Simulation summary

Task: estimate the r2SCAN result for the (10-10) surface of In5GaN6 (P31m) (10.4 Å film).
Answer: mean nearest-neighbour distance 2.046 Å, geometric slab thickness excluding atomic radii 8.961 Å and minimum atomic pair distance r_min 1.928 Å